* Br-Si(100)(2×1) with one Si-Br bond on each dimer atom, one impact of a neutral 25 eV Br atom, incident along the normal, on a line that passes 0.93 Å from Br 2.1 Å above the top and 0.70 Å from Si at the top, slab at 0 K: r2SCAN molecular dynamics (remark: not checked against measurements; a longer run might end differently; one trajectory, not a mean) residual broken-bond count in the slab 0.00
* bare amorphous Al2O3, one impact of a neutral 35 eV Ar atom, incident along the normal, aimed at a point 0.1 Å from the middle of the widest gap between the top atoms, on a line that passes 0.60 Å from O 1.6 Å below the top and 1.78 Å from Al 1.7 Å below the top, slab at 0 K: r2SCAN molecular dynamics (remark: not checked against measurements; one trajectory, not a mean; a learned potential made the glass) number of lost slab bonds between the atoms that remain, after relaxing 6, number of new bonds in the slab between the atoms that remain, after relaxing 12
* Cu(111) without adsorbates, one impact of a neutral 50 eV Ar atom, incident at 55° from the normal, on a line that passes 1.03 Å from Cu at the top and 1.82 Å from Cu at the top, slab at 0 K: r2SCAN molecular dynamics (remark: not checked against measurements; one trajectory, not a mean) residual broken-bond count in the slab 0.00
* GaN(0001) with 0.75 ML Cl (three per four top-layer Ga atoms), one impact of a neutral 35 eV Ar atom, incident along the normal, aimed at a point 0.1 Å from the middle of the widest gap between the top atoms, on a line that passes 0.89 Å from Ga 0.1 Å below the top and 0.96 Å from N 0.7 Å below the top, slab at 0 K: r2SCAN molecular dynamics (remark: not checked against measurements; a longer run might end differently; one trajectory, not a mean) number of lost slab bonds between the atoms that remain, after relaxing 4, number of new bonds in the slab between the atoms that remain, after relaxing 4
* amorphous InGaZnO4 (bare surface), one impact of a neutral 15 eV Ar atom, incident along the normal, on a line that passes 0.86 Å from O 2.0 Å below the top and 1.02 Å from Zn 2.0 Å below the top, slab at 0 K: r2SCAN molecular dynamics (remark: not checked against measurements; one trajectory, not a mean; a learned potential made the glass) residual broken-bond count in the slab 0.00
* initially bare monoclinic HfO2(-111), after adding 10.7 HF per nm², one impact of a neutral 50 eV Ar atom, incident along the normal, on a line that passes 1.26 Å from H 0.3 Å below the top and 1.79 Å from F 0.2 Å below the top, slab at 0 K: r2SCAN molecular dynamics (remark: not checked against measurements; a longer run might end differently; one trajectory, not a mean) number of lost slab bonds between the atoms that remain, after relaxing 1, number of new bonds in the slab between the atoms that remain, after relaxing 1
* reconstructed β-Si3N4(0001) surface, free of adsorbates, one impact of a neutral 50 eV Ar atom, incident at 75° from the normal, on a line that passes 1.55 Å from N 0.5 Å below the top and 1.64 Å from Si 0.9 Å below the top, slab at 0 K: r2SCAN molecular dynamics (remark: not checked against measurements; one trajectory, not a mean) residual broken-bond count in the slab 0.00
* Mo(110) without adsorbates, one impact of a neutral 50 eV Ar atom, incident at 55° from the normal, on a line that passes 1.26 Å from Mo at the top and 1.00 Å from Mo at the top, slab at 0 K: r2SCAN molecular dynamics (remark: not checked against measurements; one trajectory, not a mean) residual broken-bond count in the slab 0.00
* two-dimensional MoS2 monolayer, one impact of a neutral 25 eV O atom, incident along the normal, on a line that passes 1.44 Å from S at the top and 1.89 Å from S at the top, slab at 0 K: r2SCAN molecular dynamics (remark: not checked against measurements; one trajectory, not a mean) residual broken-bond count in the slab 0.00
* Ru(0001) without adsorbates, one impact of a neutral 5 eV O atom, incident along the normal, on a line that passes 0.77 Å from Ru at the top and 1.30 Å from Ru 2.0 Å below the top, slab at 0 K: r2SCAN molecular dynamics (remark: not checked against measurements; one trajectory, not a mean) residual broken-bond count in the slab 0.00